Crystal; Space group; System; Method; Remark; Result; lab value
lanthanum cobalt germanide LaCo2Ge; R-3m; (11-20)-oriented surface, 8.1-Å-thick slab; r2SCAN meta-GGA; -; electron work function 3.4 eV; -
LaCuNCl; R3m; -; DFT (PBE); -; "unit-cell parameter a 4.013 angstrom; unit cell dimension c 20.25 angstrom; calculated density 4.443 g/cm³; mean nearest-neighbour (NN) spacing 2.060 angstrom"; -
Ge3Si3N8; P-6; O substituting for N (next to 3 Ge), 1 in 16; vdW-DF-cx; doubtful: it includes the strain energy of another functional's geometry; ΔE_sub 0.0 eV; -
ordered W0.5Mo0.5Ge0.5Si1.5(010) surface; Amm2; 4.6-Å-thick slab; PW91; -; DOS within ~0.2 eV of EF 0.717 states/eV per atom; -
HfZr3Ti2N6; Amm2; -; DFT (PBEsol); -; DOS within ~0.4 eV of EF 0.363 states/eV per atom; -
Zr3Ti2Si3; P63/mcm; neutral B interstitial, 32-atom cell; r2SCAN meta-GGA; -; max. displacement of host atoms 0.038 angstrom; -
C2Si; P3m1; -1.2% biaxial epitaxial strain on (0001), i.e. {111} referred to the cubic parent cell; HSE06 hybrid DFT; -; "calculated largest eigenvalue gap in the neighborhood of the Fermi level 2.081 eV; calculated HOMO-LUMO gap 2.081 eV"; -
BiSI(010) surface; Pnma; 6.2-Å-thick slab; DFT (PBEsol); -; ionization potential 5.4 eV; BiSI (Pnma): ionisation energy 6.1 eV (approximate, BiOI contamination on sample surface)